According to GGA-PBEsol, Ti5Ni3Si8 in Pm, #6 has an average nearest-neighbor distance around Ni (CN = 6) of 2.368 Å.